| crystal | space group | system | theory | DOS within ~0.4 eV of E_F [states/eV per atom] |
|---|---|---|---|---|
| Y2Pt3PdGa4 | C222 | Al_Ga defect (site 2 of 3), site fraction 1/12 | r2SCAN+rVV10 | 0.505 |